DFT results

LiNO3 in R-3c / DFT (r2SCAN) / modulus of elasticity in shear 31 GPa / Young's modulus 76 GPa
CaCuF<sub>4</sub> in I4/mcm, No. 140 / r2SCAN+U / modulus of elasticity in shear 38 GPa / Young's modulus 100 GPa
SiPo in R3m / r2SCAN+rVV10 / modulus of elasticity in shear 31 GPa / Young's modulus 73 GPa
B2 RhZn / DFT (r2SCAN) / modulus of elasticity in shear 84 GPa / Young's modulus 220 GPa
Ru<sub>2</sub>Si in Pnma, No. 62 / DFT (r2SCAN) / modulus of elasticity in shear 111 GPa / Young's modulus 294 GPa
Ag<sub>2</sub>CuPO<sub>4</sub> in P1, No. 1 / DFT (r2SCAN) / modulus of elasticity in shear 22 GPa / Young's modulus 60 GPa
Ti4As3 in I-43d / DFT-PBEsol / modulus of elasticity in shear 82 GPa / Young's modulus 207 GPa
SrPb<sub>3</sub>Hf<sub>3</sub>TeO<sub>13</sub> in R3m, No. 160, non-spin-polarized / DFT (r2SCAN) / modulus of elasticity in shear 72.9 GPa / Young's modulus 181 GPa